Computed values

CH3 adsorbed on Ir(111) precovered with 7.8 CH per nm² (1.03 nm² cell) was studied in RPBE//rev-vdW-DF2 (remark: the same calculation in rev-vdW-DF2 missed its lab check on clean surfaces), where its chemisorption or physisorption energy (negative if bound) equals -1.24 eV and its ΔE_ads relative to the clean surface (positive = weaker adsorption) equals 0.45 eV.
A free-standing 1.37 nm thick (111) film of Mo (Im-3m) (15 atomic layers, 300 K, current along [10-1]) was studied in PBEsol on rescaled r²SCAN geometries (remark: not checked against measurements), where its conductance per unit width in the ballistic limit (Fermi energy shifted by -0.2 eV) equals 11.4 G₀/nm, its conductance per unit width in the ballistic limit (Fermi energy shifted by -0.1 eV) equals 9.37 G₀/nm, its conductance per unit width in the ballistic limit (Fermi energy shifted by +0.1 eV) equals 8.47 G₀/nm and its conductance per unit width in the ballistic limit (Fermi energy shifted by +0.2 eV) equals 7.47 G₀/nm.
Within ωB97M-V//r²SCAN+rVV10 with a CCSD(T) cluster correction, the reaction SiH4(g) + Cl* → H* + SiH3Cl(g) (exchange with a surface group; the two bonds swap partners) at a surface Ge atom on chlorine-terminated Ge(110) surface (periodic surface cell, 1.36 nm²) (remark: not checked against measurements; includes the strain of a crowded layer) is found to have a ΔE‡ (from the adsorbed state) of 2.07 eV, a transition-state energy relative to the separated reactants of 1.87 eV, a reverse reaction barrier relative to the adsorbed product state of 2.81 eV and an effective energy barrier including the desorption step (largest climb from any state to any later state) of 2.07 eV.
Within B2GP-PLYP-D3(BJ)//ωB97X-D3(BJ), the appearance of Fe⁺ from gas-phase FeI under electron impact (co-products: I + 2 e⁻) (remark: not checked against measurements; includes a large, rough spin-orbit shift; a ground state's spin is unsure) is found to have a thermodynamic threshold energy at 0 K of 9.91 eV.
Within ωB97X-D3(BJ), the gas-phase formation of IrHF₅ and SiH₃SiH₂F from IrF₆ and Si₂H₆ via ligand exchange is found to have a Δ_rS(298 K, 1 bar) of 49.0 J/(mol K) and a ZPE correction to ΔH_rxn of 0.5 kJ mol⁻¹.
Within DFT (r2SCAN), La-doped wurtzite Al₀.₆₇Sc₀.₃₃N with La on 16.7% of cation sites ((0001)-oriented film at +3% biaxial strain, single Al₂₄Sc₁₆La₈N₄₈ special quasirandom structure, monodomain) (remark: not checked against measurements) is found to have an elastic tensor component C11 of 195 GPa, an elastic tensor component C12 of 108 GPa, an elastic tensor component C13 of 108 GPa, an elastic tensor component C33 of 170 GPa and an elastic tensor component C44 of 86 GPa.
Within DFT (r2SCAN), an In atom (bonded to 6 O at 2.11 to 2.32 Å) in amorphous indium gallium zinc oxide with an atomic ratio of In:Ga:Zn = 4:1:1 (defect-free quenched configuration #3) (remark: such values missed their lab check, which had only other elements; a learned potential made the glass) is found to have a QCC C_Q for In-115 of -214 MHz and an EFG asymmetry parameter η of 0.67.
Within hybrid DFT (HSE06), a Zn interstitial (Znᵢ) in cubic BN (remark: a lower state may be missing; the guest may have taken a host atom's site; a further charge may be stable; this method missed its lab check) is found to have a lowest stable charge state of -2 e.
An O atom (in OH; bonded to H, and to 2 Ru of the surface) of the adsorbed product of the step H2O → OH* + H* (H2O dissociates at a bond to H) on Ru(0001), with a quarter layer of O in hcp hollows (2×2) (coverage 0.99 per nm²) was studied in RPBE ΔSCF on r²SCAN+rVV10 geometries (remark: not checked against measurements; the product may have lower forms), where its oxygen 1s core-electron binding energy shift (ΔCEBE) from O bonded to 2 H in gaseous H₂O, after addition of the work function of the surface without adsorbate equals -4.03 eV.
the Al/Rh-terminated RhAl(110) surface with adsorbed Al(CH₃CH(CH₂)CH₃)2Cl was studied in rev-vdW-DF2 (remark: this method missed its lab check on binding energies; an adsorbate has partly split), where its harmonic-oscillator adsorption free energy at 10 Pa, 200 °C equals -0.71 eV, its harmonic-oscillator adsorption free energy at 10 Pa, 300 °C equals -0.41 eV and its harmonic-oscillator adsorption free energy at 10 Pa, 400 °C equals -0.11 eV.
Within hybrid DFT (HSE06), the Pt-F pair (Pt_{Si}–Fᵢ) in diamond cubic Si (charge 0, spin 1/2, about Cs symmetry, nucleus: Pt with 4 Si at 2.25 to 2.35 Å, part of the defect and with the most spin) (remark: transition-metal guests' couplings missed their lab check; sensitive to the k-mesh; the orbital term is left out, and may be large) is found to have an anisotropic ¹⁹⁵Pt hyperfine coupling constant b (A∥ = a + 2b) of 281 MHz.
Within a collision-limit estimate on PBE0-D3(BJ), the gas-phase reaction Zr(NHMe)4 → Zr(NHMe)3 + NHMe (remark: not checked against measurements) is found to have a log10(k∞,max/s⁻¹) at 200 °C of -21.2, a log10(k∞,max/s⁻¹) at 300 °C of -14.2 and a log10(k∞,max/s⁻¹) at 400 °C of -9.3.
the gas-phase dissociative ionization e⁻ + PFCl2 → PFCl + Cl⁺ + 2 e⁻ was studied in PBE0-D3(BJ)//ωB97X-D3(BJ) (remark: not checked against measurements), where its thermodynamic threshold energy at 0 K equals 16.41 eV.
the surface reaction AlFI_ads → AlI_ads + F_ads on CoAl(110), Al/Co termination was studied in RPBE//rev-vdW-DF2 (remark: a bond is so stretched that an adsorbate may be little more than its pieces), where its reaction barrier measured from the adsorbed reactant equals 1.30 eV.
An O atom (bonded to 2 In and 1 Ga; 2.83 Å from the defect) at an O vacancy holding one H (charge -1; as H on metal; the missing O was bonded to 3 In; nearest metals In at 1.7 Å, In at 1.9 Å, In at 2.4 Å, Ga at 3.4 Å and In at 3.4 Å) in amorphous In-Ga oxide (In:Ga = 1:1) was studied in LAK on r²SCAN geometries (remark: such values missed their lab check; a learned potential made the glass; metals trap two of the electrons, and in HSE06 such forms are almost never as stable as charge +1), where its ¹⁷O QCC (C_Q) equals 4.41 MHz.
free-standing 1T-ZrS₂ monolayer with Se at the S site was studied in hybrid DFT (HSE06) (remark: not checked against measurements), where its ΔH_f for q = 0 with solid Se and α-S as reservoirs equals 0.30 eV.
Within LC-ωPBE-D3(BJ)/SMD//B3LYP-D4, the aqueous cleavage of the Si-C bond of Si(OH)3-CH=CH2 (a cluster model of a low-k film, as made or after a plasma) by water (direct mechanism in pure water, no adduct, 3 extra explicit H2O) (remark: this method missed its lab check; a lower path may exist) is found to have an activation free energy at 25 °C (largest rise from the reactants or any earlier minimum) of 166.9 kJ mol⁻¹ and a log10 k (Eyring, per bond, k in s⁻¹, 25 °C, pure water) of -16.4.
the elementary step Al(acac)(N(CH₃)₂)2* → Al(N(CH₃)₂)2* + acac* over Al₃Sc(111) with mixed Al/Sc termination (acac: acetylacetonate) was studied in harmonic transition-state theory on RPBE//rev-vdW-DF2 (remark: DFT didn't follow the whole path), where its log₁₀(k_−1/s⁻¹), reverse step, per site with θ = 1 for each reacting adsorbate, T = 300 °C equals 0.1 and its log10 of the fraction of gas-phase collisions with the surface that lead to reaction at 300 °C equals -18.3.
Within RPBE, Ta (Im-3m) (pure shear stress on the (110) plane in the [001] direction) (remark: not checked against measurements; in r2SCAN an instability sets in before the peak) is found to have a shear strain (engineering) at peak stress of 31.5 %.
Within DFT-LDA, In/Ta co-substituted Pca2₁ Hf₀.₅Zr₀.₅O₂ (In on 12.5% of cation sites, Ta on 12.5% of cation sites) (zero stress, one Hf₁₂Zr₁₂In₄Ta₄O₆₄ SQS supercell, coherent switching, oxygen moving across the cation planes, Pbcm pathway) (remark: not checked against measurements) is found to have a polarization reversal barrier of 137.8 meV per formula unit, an end-point energy difference of the switching path (final minus initial) at fixed dopant arrangement of 1.2 meV per formula unit and a half of the polarisation reversal 2P_s along the c-axis of 67.5 μC/cm².
Interstitial B diffusion in face-centered cubic Ag (path: the lowest for long-range travel) was studied in RPBE (remark: a doubtful electronic state), where its E_m equals 0.80 eV.
Within ωB97M-V//ωB97X-D3(BJ), gaseous CrOBr2 (name: dibromooxochromium) (remark: spin-contaminated) is found to have an energy of the optimised cation relative to the vertically ionised molecule of -0.09 eV.
Within transition-state theory on rev-vdW-DF2//r²SCAN+rVV10, bis(ethylcyclopentadienyl)ruthenium adsorbed on a full inhibitor layer of (dimethylamino)trimethylsilane (bound by SiMe3(NMe2) + H* → SiC3H9* + C2H7N; 3.4 per nm²) on amorphous TiO₂ surface with an OH density of 4.1 nm⁻² (simulation cell cross-section 1.46 nm²) (remark: not checked against measurements; one patch of a glass that a learned potential made; with estimated vibrations) is found to have an Arrhenius activation energy for molecular desorption (250 °C) of 0.54 eV, a log10 k_des (k_des in s⁻¹) for desorption of the intact molecule at 150 °C of 11.7 and a log10 k_des (k_des in s⁻¹) for desorption of the intact molecule at 250 °C of 13.0.
the first transition state in the aqueous cleavage of the Si-O bond of Si(OH)2-O in the ring Si(OH)2O(SiH2O) (a cluster model of strained SiO2) by HF (3 further explicit waters, etchant at 1 mol/L, associative path; at this point: Si-F forms) was studied in ωB97M-V/SMD//B3LYP-D4, where its Si-O WBO (bond to leaving group) equals 0.63, its IAO charge on the central Si atom equals 1.91 e, its intrinsic atomic orbital (IAO) charge of the departing oxygen equals -1.06 e and its bond order (Wiberg) of the nascent Si–F bond equals 0.13.
The initial uptake of bis(diethylamino)silane with no inhibitor on clean Mo(110) vs. amorphous SiO₂ with 4.1 OH/nm² (P_prec = 10 Pa) was studied in transition-state theory on r²SCAN+rVV10 (no better than guessing on published processes) (remark: this method missed its lab check on sticking probabilities; first steps on ideal surfaces, not a film's selectivity; one patch of a glass that a learned potential made; the reference surface relaxed to a lower form; the slab has a lower form; this approach missed its lab check on selectivity; uptake on Mo(110) may be too high), where its base-10 logarithm of the uptake rate on Mo(110) relative to SiO₂ at 150 °C equals 0.3, its base-10 logarithm of the uptake rate on Mo(110) relative to SiO₂ at 250 °C equals 1.5 and its base-10 logarithm of the uptake rate on Mo(110) relative to SiO₂ at 350 °C equals 2.6.
An O interstitial (Oᵢ) in RuAl (Pm-3m) (H₂O/H₂ atmosphere at 1 bar per gas, in the absence of compound formation) was studied in RPBE on rescaled r²SCAN geometries (remark: not checked against measurements), where its common logarithm of the equilibrium O-to-host atom ratio in solid solution at 100 °C equals -27.9, its common logarithm of the equilibrium O-to-host atom ratio in solid solution at 400 °C equals -16.4 and its common logarithm of the equilibrium O-to-host atom ratio in solid solution at 800 °C equals -10.9.
the dissociation of an isolated TaH₅ molecule into TaH₄ and H⁻ upon capture of a free electron was studied in CCSD(T)//ωB97X-D3(BJ) (remark: not checked against measurements), where its thermodynamic threshold energy at 0 K equals 1.96 eV.
Within PBE0-D3(BJ)//ωB97X-D3(BJ), the gas-phase dissociative ionization e⁻ + Bi(OtBu) → Bi + OtBu⁺ (rearranged) + 2 e⁻ (remark: not checked against measurements) is found to have a thermodynamic threshold energy at 0 K of 8.15 eV.
an isolated pair of neutral Sc and Xe atoms (lowest electronic state found, relative to the separate atoms) was studied in scalar-relativistic ωB97M-V (remark: not checked against measurements), where its interaction energy at a separation of 0.6 Å equals 1074.3 eV, its interaction energy at a separation of 0.7 Å equals 643.2 eV, its interaction energy at a separation of 0.8 Å equals 413.9 eV, its interaction energy at a separation of 0.9 Å equals 279.9 eV, its interaction energy at a separation of 1 Å equals 193.3 eV and its interaction energy at a separation of 1.1 Å equals 132.6 eV.
Within r²SCAN-D4//ωB97X-D3(BJ), the gas-phase reaction Si(CH3)3(N(CH3)2) + Si(NH2)4 → Si(CH3)3(NH2) + Si(NH2)3(N(CH3)2) (second reactant: a molecular model of an amino group; surface modeled: silicon nitride) (remark: not checked against measurements) is found to have a H(TS) − ΣH(isolated starting reactants) at 298 K for step 2 of 2 on the singlet path of 105.4 kJ mol⁻¹.
the (10-14)[1-210] symmetric tilt grain boundary in hcp Re was studied in RPBE (remark: not checked against measurements), where its work of separation equals 4.74 J/m².
Within DFT (r2SCAN), Lu-doped wurtzite Ga₀.₇₅Sc₀.₂₅N with Lu on 4.17% of cation sites (σ = 0, single SQS configuration, Ga₃₄Sc₁₂Lu₂N₄₈) (remark: not checked against measurements) is found to have a squared thickness-mode coupling factor k_t² of 7.9 %.